Simulation summary

| crystal | symmetry | case | method | remark | result |
|---|---|---|---|---|---|
| GaAs | F-43m | intrinsic stacking fault on (111), under 2% compressive biaxial strain in the plane | HSE06 on r2SCAN geometries | - | −eΔφ across the fault, going toward the cation face (φ = electrostatic potential) -0.006 eV |
| As substituting for N at the 180° domain wall on (10$\bar{1}$0) in wurtzite GaN | - | IDB* zigzag wall, q = 0, 99 Å² of wall per defect | LDA on r2SCAN+rVV10 geometries | not checked against measurements | trapping energy of the defect at the domain wall, positive if attractive 0.023 eV; magnitude of the defect energy difference between the two domains 0.000 eV |
| wolfram | Im$\bar{3}$m, No. 229 | substitutional As solute on the W site at a coherent (112) twin boundary | RPBE on r2SCAN geometries | not checked against measurements | E$_{seg}$ at the site nearest the fault plane, negative for binding -0.148 eV; E$_{seg}$ at the most stable site near the fault, negative for binding -0.528 eV |
| methylated a-SiO$_2$ (SiOCH model) with 2.8 Si-CH$_3$ and 1.4 OH per nm² | - | reaction C4H12NSi* + NH3 → C4H14N2Si + H* at a full inhibitor layer of bis(dimethylamino)dimethylsilane (bound by SiMe2(NMe2)2 + H* → SiC4H12N* + C2H7N; 0.7 per nm²), A = 1.45 nm², P = 10 Pa | transition-state theory on r2SCAN+rVV10 | this method missed its lab check on layers' densities and losses; one patch of a glass that a learned potential made; the slab may have a lower form | log10 of the site-normalised net rate (s⁻¹) at 150 °C, parallel reactions not considered -14.5; log10 of the site-normalised net rate (s⁻¹) at 250 °C, parallel reactions not considered -11.7; log10 of the site-normalised net rate (s⁻¹) at 350 °C, parallel reactions not considered -9.8; log10 of the site-normalised net rate (s⁻¹) at 450 °C, parallel reactions not considered -8.4 |
| amorphous InGaZnO$_4$ (a-InGaZnO$_4$) | - | O atom (bonded to 1 In, 1 Ga and 1 Zn; 2.63 Å from the defect) at interstitial H (charge -1; as a hydroxyl; nearest metals In at 2.6 Å, Zn at 2.6 Å, Ga at 2.7 Å, In at 2.7 Å and In at 2.7 Å) | r2SCAN meta-GGA | not checked against measurements; a learned potential made the glass; metals trap two of the electrons, and in HSE06 such forms are almost never as stable as charge +1; without the cell's charged background, about 0.2 eV higher per unit of positive charge; with the core hole its sign may differ | initial-state O 1s core-level shift (CLS) from the mean O binding energy in the defect-free film -0.27 eV; O 1s binding energy shift in the initial-state approximation, relative to the same atom without the defect -0.23 eV |
| unsupported 6-cation-layer HfO$_2$ (010) slab cleaved from the monoclinic P21/c phase | - | F substituted for O at 2 F per O, 1 O replaced per 26 Å² on each face | r2SCAN+rVV10 | not checked against measurements | avg. cation Bader charge, cation layer no. 1 from surface, avg. of both faces 2.67 e; avg. cation Bader charge, cation layer no. 2 from surface, avg. of both faces 2.65 e; avg. cation Bader charge, cation layer no. 3 from surface, avg. of both faces 2.65 e |
| hydrogen at the Σ7 (21$\bar{3}$0)[0001] symmetric tilt grain boundary in hcp ruthenium | - | areal solute density 1/0.61 nm⁻² | r2SCAN meta-GGA | not checked against measurements; the host has moments that may be an artifact | interstitial free-surface segregation energy relative to bulk Ru, solute left where the cleavage places it (negative when bound) -0.85 eV |
| the gas-phase dissociation SiF(NCO) → Si(NCO) + F | - | - | ωB97M-V//ωB97X-D3(BJ) | not checked against measurements | BDE(0 K) 6.39 eV |
| diamond cubic Si | Fd-3m | vacancy of Si, charge -1, spin 1/2, about C2v symmetry, nucleus: Si with 4 Si at 2.35 to 2.36 Å, 3.99 Å from the atom with the most spin, mean of 4 alike | HSE06 hybrid DFT | not the lowest state that a search found; the ground state is unsure; the isotropic part lacks core polarization | ²⁹Si principal hyperfine coupling constant (smallest in magnitude) -9.47 MHz; ²⁹Si A-tensor principal component of second-largest magnitude -9.74 MHz; largest-magnitude principal value of the ²⁹Si hyperfine tensor -16.1 MHz |
| Mg_Al–Hf_Al complex at a (21$\bar{3}$0)-oriented 180° domain wall in wurtzite-phase AlN | - | IDB* wall with one kink per 2.5 unit cells, moving by kink propagation, q = 0, defect sites (0.333, 0.667, 0) and (-0.333, 0.333, -0.5) in the non-polar parent cell, wall area per defect 82 Å² | r2SCAN+rVV10 | not checked against measurements | trapping energy of the defect at the domain wall, positive if attractive 0.038 eV; magnitude of the defect energy difference between the two domains 0.077 eV |
| bare Cu(111) | - | inhibitor layer of aniline (bound by aniline → C6H6N* + ½ H2), 1.48 nm² cell | RPBE//r2SCAN+rVV10 | r2SCAN+rVV10 missed its lab check on layers' densities and losses | ΔE per molecule added, θ = 0 → 0.7 nm⁻² 1.34 eV; ΔE per molecule added, θ = 0.7 → 1.3 nm⁻² 1.43 eV; ΔE per molecule added, θ = 1.3 → 2 nm⁻² 1.14 eV; ΔE per molecule added, θ = 2 → 2.7 nm⁻² 1.17 eV; ΔE per molecule added, θ = 2.7 → 3.4 nm⁻² 0.97 eV; ΔE per molecule added, θ = 3.4 → 4 nm⁻² 1.04 eV |
| In-Ga-Zn oxide (amorphous, 1:3:2 metal atomic ratio) | - | In atom (bonded to 6 O; 3.44 Å from the defect) at interstitial H (charge +1; as a hydroxyl; nearest metals Ga at 2.3 Å, Zn at 2.7 Å, In at 2.7 Å, Ga at 2.9 Å and In at 2.9 Å) | r2SCAN meta-GGA | not checked against measurements; a learned potential made the glass; without the cell's charged background, about 0.2 eV higher per unit of positive charge; with the core hole its sign may differ | initial-state In 1s core-level shift (CLS) from the mean In binding energy in the defect-free film -0.08 eV; In 1s binding energy shift in the initial-state approximation, relative to the same atom without the defect -0.02 eV |
| amorphous Ga-Zn mixed oxide with a molar Ga-to-Zn ratio of 1:1 | - | O atom (neighbours Ga at 1.93 Å (which has 5 O), Zn at 2.00 Å (5 O), Zn at 2.01 Å (4 O), Zn at 2.06 Å (4 O)), undefected host, quenched structure no. 2 | LAK ΔSCF on r2SCAN geometries | not checked against measurements; a learned potential made the glass | oxygen 1s core-level binding energy minus its mean value in the film without defects -0.23 eV |
| unimolecular decomposition of FeCl(CO)(g) to Fe(CO)(g) and Cl(g) | - | - | PBE0-D3(BJ)//ωB97X-D3(BJ) | not checked against measurements; a ground state's spin is unsure | BDE(0 K) 4.82 eV |
| Cu$_2$O(100) with bridging OH at an areal density of 5.6/nm², standing in for copper's native oxide | - | reaction O-H* + Hf(OtBu)4 → O-Hf(OtBu)3* + tBuOH (Hf(OtBu)4 = tetrakis(tert-butoxo)hafnium), cell footprint 1.43 nm² | r2SCAN+rVV10 | not checked against measurements | reaction energy with the products still adsorbed, referenced to the separated reactants -1.89 eV; reaction energy to the fully separated products, referenced to the separated reactants -1.09 eV; ΔE$_r$ for non-interacting reactants going to non-interacting products, with the surface annealed -1.23 eV; by-product desorption energy 0.80 eV |
| reaction MoH2(EtCp)2* + O* → MoH2(cyclo[C(CHCH3)CHCHCHCH])(EtCp)* + OH* on Mo(110) | - | - | RPBE//rev-vdW-DF2 | - | ΔE‡ from the separately adsorbed reactants 1.69 eV |
| monoclinic zirconium(IV) oxide | - | As$_{O}$, charge +2, spin 1/2, on the O site with 3 Zr at a mean 2.09 Å, about C1 symmetry, nucleus: Zr with 6 O at 2.03 to 2.34 Å and 1 As at 2.86 Å, 2.86 Å from the atom with the most spin | PBEsol on HSE06 geometries | this charge is never the stable one; the isotropic part lacks core polarization | ⁹¹Zr anisotropic hyperfine coupling constant b (A∥ = a + 2b) -10.0 MHz |
| interfacial W in the Ru(0001)/N-TiN(111) coincidence interface (N-terminated TiN) | - | 1.01 nm² of interface per solute atom, surface cell ratio 16:13, relative rotation 13.9°, residual TiN strain 0.3% / 0.3% | r2SCAN meta-GGA | not checked against measurements; an idealized interface, with no sites tried inside the TiN | free-surface segregation energy of a substitutional solute in bulk ruthenium, segregated to the TiN fracture surface (negative if bound) -0.22 eV |
| the reaction RuCl(CO)3* → Ru(CO)3* + Cl* on Al-terminated RuAl(100) | - | - | r2SCAN+rVV10//rev-vdW-DF2 | the same calculation in rev-vdW-DF2 missed its lab check | forward activation barrier from the adsorbed reactant 0.15 eV |